Calculated properties

ordered GeS₀.₂₅Se₀.₇₅ in Cmc2₁, isolated sheet, 1 layer; HSE06 hybrid DFT; CBM effective mass: 0.18 m0
In2S2Se in R-3m, sheet, 1 layer; r²SCAN+D3(BJ); CBM effective mass: 0.25 m0
ordered Ba₀.₅Sr₀.₅Se₀.₇₅Te₀.₂₅ in Pmmm; v2-sregTM (remark: doubtful); CBM effective mass: 0.40 m0
ordered In₀.₅Ga₀.₅B₂As₃ in Cm; SCAN+rVV10 (remark: doubtful); CBM effective mass: 0.28 m0
Bi₃SrBa₃LiO₁₂ in R-3m; DFT (PBEsol); CBM effective mass: 0.27 m0
RbK3C4O4 in Amm2; WC; CBM effective mass: 0.67 m0
GaSbO₄ in Pnc2; r2SCAN meta-GGA; CBM effective mass: 0.24 m0
PtS₂ in R-3m; TASK (remark: doubtful); CBM effective mass: 0.40 m0